Simulation summary

r2SCAN meta-GGA predicts that Au₇Ga₃ (space group P6₃mc) has a cell volume per atom of 17.9 Å3/atom.